- monoclinic Li2CaMgC4N2 (space group No. 8), no spin: DFT (r2SCAN) density 2.20 g/cm³, cohesive energy 5.11 eV/atom
- orthorhombic K2CuMnCl6 (space group No. 55): r2SCAN+rVV10 density 2.96 g/cm³, energy above competing phases 0 meV/atom, cohesive energy 3.42 eV/atom
- rhombohedral nickel sesquioxide (Ni2O3) (space group No. 167): r2SCAN+U density 6.03 g/cm³, states at Fermi level 0.303 per eV per atom; vs observed: Ni2O3 (phase not stated): density 4.84 g/cm³
- rhombohedral antimony arsenide (SbAs) (space group No. 160): DFT (r2SCAN) density 6.11 g/cm³, cohesive energy 2.71 eV/atom, states at Fermi level 0.10 per eV per atom; vs observed: SbAs (allemontite, R-3m): density 6.15 g/cm³
- tetragonal Fe2IrPd (space group No. 139): DFT (r2SCAN) density 12.49 g/cm³, energy above competing phases 51 meV/atom, cohesive energy 5.26 eV/atom, states at Fermi level 0.68 per eV per atom
- monoclinic MnCrVO5 (space group No. 15): PBE+U density 3.90 g/cm³
- pyrite-type PtSb2 (space group Pa-3): DFT-PBE density 10.35 g/cm³, energy above competing phases -143 meV/atom, cohesive energy 4.11 eV/atom, states at Fermi level 0.13 per eV per atom; vs observed: density 10.91 g/cm³ (geversite, pyrite type)
- monoclinic Cd3ZnTe2Se2 (space group No. 4): DFT (r2SCAN) density 5.64 g/cm³, energy above competing phases 27 meV/atom, cohesive energy 2.45 eV/atom
- ScRu2Al (space group Fm-3m): DFT-PBE density 7.57 g/cm³, energy above competing phases 31 meV/atom, cohesive energy 5.81 eV/atom, states at Fermi level 1.11 per eV per atom
- CsLaTe4 (space group P4/nbm): DFT-PBE density 5.36 g/cm³, energy above competing phases -1 meV/atom, cohesive energy 3.47 eV/atom
- Cr2O5 (space group Pmmn): r2SCAN+U density 3.30 g/cm³, energy above competing phases 71 meV/atom
- monoclinic VP2O7 (space group No. 9): r2SCAN+U density 3.13 g/cm³, energy above competing phases 91 meV/atom